First-principles data

Within PBE0-D3(BJ)/SMD//B3LYP-D4 with 12 explicit outer waters, the 1e⁻/1H⁺ reduction of [WO₂F₂(OH)₂]²⁻ to [WOF₂(OH)₃]²⁻ in water (remark: the method's mean absolute error on like measurements is 0.19 V; a structure keeps a stray imaginary mode) is found to have a standard reduction potential vs SHE of -0.44 V.
Al on La's site next to Zr on La's site in hexagonal La2O3 in P-3m1 (charge 0, spin 1/2, about Cs symmetry, nucleus: Al with 4 O at 1.78 to 1.84 Å, 1 Zr at 3.12 Å and 2 La at 3.23 Å, part of the defect, 3.12 Å from the atom with the most spin) was studied in r2SCAN on HSE06 geometries (remark: this charge is never the stable one), where its quadrupole coupling eQVzz/h of ²⁷Al equals 9.60 MHz and its net spin on the atom (in its Voronoi cell) equals 0.009 electrons.
A Zn atom (bonded to 4 O; 2.92 Å from the defect) at an O vacancy (charge 0; the missing O was bonded to 2 In and 1 Zn; nearest metals In at 1.7 Å, In at 1.9 Å, Zn at 2.0 Å, Zn at 2.9 Å and Ga at 3.6 Å) in amorphous multicomponent oxide with In, Ga and Zn cations in a mole ratio of 2:1:2 was studied in LAK on r2SCAN geometries (remark: such values missed their lab check; a learned potential made the glass), where its quadrupole coupling C_Q of ⁶⁷Zn equals 14.9 MHz.
the TiN/o-ZrO₂/TiN stack in short circuit ((001)-oriented Pca2_1 film, Ti-terminated (111) electrodes) (8 cation planes thick, rock-salt TiN strained to fit the film, abrupt single-domain model, polarization counted from cubic fluorite, with 1/2 O removed for each outermost cation at its top interface, polarized away from the top interface) was studied in LDA on r2SCAN+rVV10 geometries (remark: not checked against measurements), where its out-of-plane electric field in the film (negative if it opposes the polarization) equals -0.8 MV/cm.